Calculated properties

compound; space group; case; theory; remark; surface energy σ [J m⁻²]
rhombohedral Fe2 Mo1 O6(0001) slab; R3m, no. 160; -; r²SCAN+U; -; 0.54
orthorhombic Ni2 Pd4 Sc1(001) slab; Cmmm, no. 65; -; GGA-PBEsol; -; 2.01
tetragonal B1 Ni2(321) slab; I4/mcm, no. 140; spin polarization neglected; r²SCAN; -; 2.55
tetragonal Co5 Ge5 Li1 Mo4(130) slab; I-4, no. 82; spin polarization neglected; r²SCAN+rVV10; -; 2.71
rhombohedral Br4 H3 Tl1(21-31) slab; R-3c, no. 167; -; r²SCAN+rVV10; -; 0.16
Mn3MoO6; R3; (10-17) surface; r²SCAN+U; -; 0.87
tetragonal B2 Cr1 Mo2(301) slab; P4/mbm, no. 127; spin polarization neglected; GGA-PBEsol; -; 3.66
tetragonal Ga1 Se1(001) slab; I-4, no. 82; -; r²SCAN+rVV10; -; 0.50
Zn2GeS4; I-4; (110) surface; r²SCAN; -; 0.65
tetragonal Cs3 Li1 Si16 Sr6(001) slab; I-42d, no. 122; -; r²SCAN; may be polar; 0.41
rhombohedral Cl3 Cu1 Sn1(11-20) slab; R3c, no. 161; -; r²SCAN; -; 0.08
monoclinic B4 F16 K1 Rb3(410) slab; P21/m, no. 11; -; r²SCAN; -; 0.15
hexagonal Ag1 Cd2 Te3 Tl1(10-12) slab; P63/mmc, no. 194; -; r²SCAN+rVV10; -; 0.31
tetragonal As2 Au1 P1(001) slab; I-42d, no. 122; -; r²SCAN+rVV10; -; 0.54
V3Tc3MnRu; R-3m; (10-11) surface; r²SCAN; -; 2.96
AgCdTeI; P3m1; (11-21) surface; r²SCAN+rVV10; -; 0.35